First-principles data

rev-vdW-DF2 gives SnReS2Te2 in Pmn21 a D(E) averaged from about 0.4 eV below to about 0.4 eV above E_F of 0.532 states/eV per atom.
GGA-PBEsol predicts that TaNbC₂ in C2/m (C2/m ordered phase) has a volume per atom of 11.0 Å^3/atom.
GGA-PBE predicts that MoCrN in P4/nmm has a volume per atom of 10.7 Å^3/atom.
GGA-PBEsol gives LaYS3 in P3m1 (+1% uniaxial strain along [11-20], other dimensions held) an avg. NN distance r_NN of 2.767 Å, a minimum first-shell coordination distance d_min of Y of 2.672 Å and a d_max from Y to its first coordination shell of 2.673 Å.